Simulation summary

compound & space group & case & functional & remark & result \\
\hline
otherwise bare GaN(10$\bar{1}$0) & - & reaction N2H4(g) + C2H5* → N2H3* + C2H6(g) (exchange with a surface group; the molecule's H atom bonds to the surface group's C atom, and the rest of the molecule stays on the surface) at a surface Ga atom, neighbouring N capped by H, 1.32 nm² simulation cell & HSE06-D3(BJ)//r2SCAN+rVV10 & not checked against measurements & activation barrier (from the adsorbed state) 2.06 eV; transition-state energy (relative to the separated reactants) -0.05 eV; reverse barrier (from the adsorbed products) 0.80 eV \\
reaction Rh(cod)(Cp)* → Rh(cyclo[CH2CH2CHCHCH2CHCHCH])(Cp)* + H* on Rh(211) precovered with 11.2 H per nm² & - & 1.78 nm² cell, cod: 1,5-cyclooctadiene & harmonic transition-state theory on rev-vdW-DF2 & this method missed its lab check on clean surfaces' barriers; an adsorbate's ring lies on the surface, and has nearly left its metal; the barrier may be too high, as the path starts above the reactants' lowest state; may be too fast, as any rise to the separated fragments isn't counted & log10 of the forward rate constant in s⁻¹ (200 °C) 7.5; log10 of the forward rate constant in s⁻¹ (300 °C) 8.3; log10 of the forward rate constant in s⁻¹ (400 °C) 9.0 \\
Al* on Pt(111) & - & - & rev-vdW-DF2 & - & net Bader charge on the adsorbate 1.44 e; work function change on adsorption (one adsorbate per 1.29 nm²) -0.49 eV; highest harmonic wavenumber of the adsorbate 305 cm-1 \\
the reactant complex of the gas-phase protolysis Ga(CH3)3 + CH3C(O)OH → Ga(CH3C(O)O)(CH3)2 + CH4 & - & singlet & ωB97X-D3(BJ) & - & entropy at 298 K and 1 bar relative to the separated reactants -161.0 J/(mol K); total Hirshfeld charge on the first reactant's atoms -0.18 e \\
decomposition of SiH$_{3}$CH$_{3}$* to SiH$_{2}$CH$_{3}$* + H* on Co/Si-terminated CoSi(100) preloaded with 1.9 (Cp)/nm² & - & in-plane cell area 1.56 nm² & r2SCAN+rVV10//rev-vdW-DF2 & not checked against measurements; it may split as it lands; the slab's lower magnetic state isn't used & reaction energy (each species adsorbed separately) -0.43 eV \\
monoclinic HfO$_{2}$ & - & nearest-neighbor Ba$_\text{Hf}$–W$_\text{Hf}$ pair, charge -1, spin 1/2, about C1 symmetry, nucleus: Hf with 7 O at 2.04 to 2.30 Å, 3.4 Å from the atom with the most spin & PBEsol on HSE06 geometries & hardly checked against measurements for such a metal; the isotropic part lacks core polarization & isotropic ¹⁷⁷Hf hyperfine coupling a 29.4 MHz; axial ¹⁷⁷Hf hyperfine coupling b (A∥ = a + 2b) 1.17 MHz \\
CH3CH(CH3)NCCH2 adsorbed on Ni/Si-terminated NiSi(010) (axes b < a < c) & - & - & RPBE//rev-vdW-DF2 & the same calculation in rev-vdW-DF2 missed its lab check on binding energies & harmonic free energy of adsorption at 10 Pa (200 °C) 0.04 eV; harmonic free energy of adsorption at 10 Pa (300 °C) 0.35 eV; harmonic free energy of adsorption at 10 Pa (400 °C) 0.65 eV \\
rutile TiO2 & P42/mnm & Ru on Ti's site, charge +3, spin 1/2, about Cs symmetry, nucleus: Ti with 6 O at 1.84 to 2.11 Å, 3.09 Å from the atom with the most spin, mean of 2 alike & PBEsol on HSE06 geometries & - & net spin on the atom (in its Voronoi cell) 0.018 electrons \\
(2×1)-reconstructed Si(100) surface with each dimer atom capped by a single H & - & etch step (*Si)SiBr3 + Br2(g) → *SiBr + SiBr4(g) (Br2 breaking the last Si-Si back bond; once the site has reacted with 2 HBr), simulation cell of 1.18 nm² & r2SCAN+rVV10 & may include the relief of strain in an etched pit & length of the new Si-Br bond in the product 2.29 Å \\
gas-phase silylation Mo((CH3)3CN)2Cl2 + SiH4 → Mo((CH3)3CN)2(SiH3)Cl + HCl & - & - & ωB97M-V//ωB97X-D3(BJ) & not checked against measurements & reaction enthalpy at 298 K 91.1 kJ/mol; Gibbs energy of reaction at 100 °C and 1 bar 87.7 kJ/mol; Gibbs energy of reaction at 200 °C and 1 bar 86.7 kJ/mol; Gibbs energy of reaction at 300 °C and 1 bar 85.6 kJ/mol; Gibbs energy of reaction at 400 °C and 1 bar 84.3 kJ/mol \\
H interstitial near the SiO$_{2}$–Ge(001) interface & - & 0.4 Å deep in the amorphous SiO$_{2}$ measured from interface #2, number of O bonds 1 for charge +1 e and 1 for charge -1 e & r2SCAN & one site in one model; shallow levels aren't counted & stable charge across the gap of Ge 1 e \\
(10$\bar{1}$0)-oriented ruthenium with 13.1 × 10¹⁴ oxygen atoms/cm² added to its bare surface & - & recoil ejection of RuO from the surface, RuO kicked as a unit along the outward surface normal, shared ligands included, bound by 8 Ru-Ru, 2 Ru-O and 2 O-Ru bonds, Ru 1.59 Å below the topmost atom, 0.92 nm² supercell, T = 0 K, one 10.74 eV recoil trajectory & r2SCAN molecular dynamics & - & kinetic energy of the RuO along the normal (at 13.91 fs) 8.74 eV; kinetic energy of the RuO along the normal (at 27.79 fs) 7.09 eV; kinetic energy of the RuO along the normal (at 42.79 fs) 6.09 eV; kinetic energy of the RuO along the normal (at 59.58 fs) 4.42 eV; kinetic energy of the RuO along the normal (at 80.44 fs) 2.67 eV; kinetic energy of the RuO along the normal (at 107.44 fs) 1.29 eV \\
amorphous In-Zn oxide (In:Zn = 1:3) & - & O atom (bonded to 4 Zn; 3.49 Å from the defect) at interstitial H (charge +1; as a hydroxyl; nearest metals Zn at 2.3 Å, Zn at 2.4 Å, Zn at 2.5 Å, Zn at 2.8 Å and In at 3.3 Å) & LAK on r2SCAN geometries & such values missed their lab check; a learned potential made the glass; includes a lasting rearrangement of the glass & quadrupole coupling C_Q of ¹⁷O 1.81 MHz \\
Sr/Hf co-doped zinc-blende GaN (8.33% Sr and 8.33% Hf, as fractions of cation sites) & - & fully relaxed, single Ga$_{40}$Sr$_{4}$Hf$_{4}$N$_{48}$ SQS & r2SCAN+rVV10 & - & volume per cation site 24.41 Å³ \\
Mg1 O1 & - & Au$_\text{Mg}$, net spin moment: 1 μB for charge +2, 2 μB for charge +1 & HISS & the spin is unsure; a lower electronic state was found; such barriers missed their lab check, and real ones can be far lower & classical capture barrier from the configuration-coordinate curves (electron capture at charge +2) 2.39 eV; Marcus capture barrier (hole capture at charge +1) 0.00 eV \\
gas-phase reaction In(NMe2)2(OH) → In(NMe2)(OH) + NMe2 & - & - & a collision-limit estimate on ωB97M(2)//PBE0-D3(BJ) & not checked against measurements & log10 of an upper bound on the high-pressure rate constant in s⁻¹ (300 °C) -1.6; log10 of an upper bound on the high-pressure rate constant in s⁻¹ (400 °C) 1.6 \\